Simulation summary

We ran DFT-r2SCAN on Cu substituting for Zn in Nb6WZn in I4/mmm (1 in 4) and found that its unit-cell parameter a is 4.617 Å, its unit-cell parameter c is 12.97 Å, its avg. dopant–NN distance (8 neighbors) is 2.794 Å and its atomic volume change ΔΩ/Ω_0 is -0.345 %.

We ran DFT-r2SCAN on Na2ScTlCl6 in R3 and found that its unit-cell parameter a is 7.004 Å and its unit-cell parameter c is 19.21 Å.

We ran DFT-PBEsol on B2 cobalt monosilicide and found that its unit-cell parameter a is 2.754 Å.

When Se_S (6-fold site) in ScTl2BiS4 in P2/m (site fraction 1/16) is calculated with DFT-r2SCAN, the unit-cell parameter a is 6.929 Å, the cell length b is 3.955 Å, the unit-cell parameter c is 7.788 Å, the avg. dopant–NN distance (6 neighbors) is 3.023 Å and the atomic volume change ΔΩ/Ω_0 is 0.740 %.

When P_N (next to 1 Ge and 2 Si) in GeSiN2O in Pmm2 (site fraction 1/16) is calculated with DFT-HSE06, the unit-cell parameter a is 3.013 Å, the cell length b is 9.046 Å, the unit-cell parameter c is 4.818 Å, the avg. dopant–NN distance (3 neighbors) is 2.192 Å and the atomic volume change ΔΩ/Ω_0 is 1.495 %.

We ran r2SCAN+D3(BJ) on ZrNiBi in Pmma and found that its unit-cell parameter a is 4.036 Å, its cell length b is 3.261 Å, its unit-cell parameter c is 9.977 Å, its ρ is 9.078 g/cm3, its average distance from each atom to its closest neighbor is 2.608 Å and its average bond length from Ni to its 9 closest atoms is 2.636 Å.

When TlAlPo2 in I4/mcm is calculated with DFT-HSE06, the unit-cell parameter a is 8.785 Å, the unit-cell parameter c is 6.998 Å, the ρ is 7.986 g/cm3, the average distance from each atom to its closest neighbor is 2.932 Å and the shortest interatomic distance d_min is 2.743 Å.

We ran DFT-r2SCAN on Sn substituting for Si in Ta5B2Si in Fmmm (1 in 4) and found that its unit-cell parameter a is 8.846 Å, its cell length b is 8.849 Å, its unit-cell parameter c is 11.63 Å, its avg. dopant–NN distance (10 neighbors) is 2.777 Å and its atomic volume change ΔΩ/Ω_0 is 1.990 %.